1. low-density amorphous InGaZnO4 (5.24 g/cm³), Zn atom (bonded to 4 O; to 5 O without the defect; 2.61 Å from the defect) at an O vacancy holding one H (charge -1; as H on metal; the missing O was bonded to 2 In and 2 Zn; nearest metals In at 1.5 Å, In at 2.1 Å, Zn at 2.5 Å, Zn at 2.6 Å and Ga at 3.9 Å): HSE06 on r²SCAN geometries (remark: such values missed their lab check; a learned potential made the glass; metals trap two of the electrons, and in HSE06 such forms are almost never as stable as charge +1) ⁶⁷Zn quadrupolar coupling constant C_Q 19.6 MHz